PBEsol predicts that V2Mo3HfN6 (P3m1, No. 156) has a DOS within ~0.4 eV of E_F of 0.431 states/eV per atom.
rVV10 predicts that PtNbS4 (P2/m, No. 10) has a volume per atom of 20.3 Å^3/atom.
PET-OMat-S (machine-learned potential) predicts that Al4Co2TaTi (Pmm2, No. 25) (remark: without LO-TO splitting) has a maximum zone-center phonon frequency (no LO-TO splitting) of 364 cm-1.
PET-OMat-S+D3(BJ) (machine-learned potential) predicts that xenon (Fmmm, No. 69) has a volume per atom of 68.3 Å^3/atom.
MACE-MPA-0+D3(BJ) (machine-learned potential) predicts that Bi4As2Se3 (P-3m1) has a Hill shear modulus of 16.98 GPa, a Hill-averaged Young's modulus of 44.95 GPa, an elastic stiffness constant C11 of 75.35 GPa, an elastic stiffness constant C12 of 32.65 GPa, an elastic stiffness constant C13 of 33.25 GPa and an elastic stiffness constant C33 of 46.09 GPa.
rev-vdW-DF2 gives ordered Hf0.5Zr0.5I2Cl (C2, No. 5) a volume per atom of 34.5 Å^3/atom.
HSE06 predicts that HfCu2Se3 (C2/m, No. 12) has an a of 19.17 Å, a unit-cell edge length b of 3.861 Å, a cell length c of 6.868 Å, a crystallographic density D_x of 7.124 g/cm³, a mean distance to the closest neighbouring atom of 2.440 Å and a lattice angle β of the conventional cell of 95.67 °.
r2SCAN+rVV10 gives ordered ZrPtSe3.5Te0.5 (P3m1, No. 156) a DOS within ~0.4 eV of E_F of 0.234 states/eV per atom.
r2SCAN gives MnAgTe2 (Cm, No. 8) an E_form of -0.29 eV per atom.
PBEsol predicts that CuS2O7 (P-1, No. 2) (under 9 GPa) (remark: doubtful: the cell isn't fully relaxed) has a net spin moment of 0.10 μ_B/atom.
r2SCAN predicts that Al4PtGdGe2 (R-3m, No. 166) has a DOS within ~0.2 eV of E_F of 0.181 states/eV per atom, a spin polarization ratio near the Fermi energy of 14.80 % and a maximum spin magnetic moment on a single atom of 7.096 Bohr magnetons.
r2SCAN predicts that BaCuIn (C2/m) has a crystallographic density D_x of 6.171 g/cm³, a mean distance to the closest neighbouring atom of 2.880 Å, an a of 12.05 Å, a unit-cell edge length b of 4.497 Å, a cell length c of 7.682 Å and a lattice angle β of the conventional cell of 125.3 °.
LDA predicts that disodium selenate (Cmcm, No. 63) (+1.5% uniaxial deformation along [010]) has a calculated direct band gap of 3.502 eV.
vdW-DF3-opt2 gives K2SCl4I2 (I4/mmm, No. 139) an E_form of -1.11 eV per atom.
TM predicts that TaTiAlO6 (P42nm, No. 102) (remark: doubtful: it includes the strain energy of another functional's geometry) has an E_form of -3.03 eV per atom.
HSE06 gives AgCa (Pm-3m, No. 221) a calculated energy gap of 0.00 eV.
LDA predicts that CuPd6Pt (P4/mmm, No. 123) has a calculated energy gap of 0.00 eV.
PET-OMat-S+D3(BJ) (machine-learned potential) predicts that Ne (Im-3m) has a volume per atom of 21.5 Å^3/atom.
r2SCAN+rVV10 predicts that VSnPtS6 (P3m1) has a net spin moment of 0.11 μ_B/atom.
r2SCAN+rVV10 predicts that ordered Sn0.375Si0.625C (P3m1, No. 156) has a volume per atom of 12.9 Å^3/atom.
PET-OMat-S (machine-learned potential) predicts that TiCuB (P-3m1) has an E_form of -0.46 eV per atom.
AM05 gives ordered La2AgIn0.5Ga0.5 (R-3m, No. 166) (remark: doubtful: it includes the strain energy of another functional's geometry) an E_form of -0.34 eV per atom.
r2SCAN predicts that YGdO4 (C2/m, No. 12) (C2/m-type order, 64% pairs of dissimilar atoms) (remark: doubtful: it includes the strain energy of another functional's geometry) has a relative energy vs. Cm ordering of 0.043 meV/atom.
HSE06 predicts that WPdNi2Ge2 (P4mm) has a lowest Γ-point phonon frequency excluding acoustic modes (imaginary reported as negative) of 91.29 cm-1.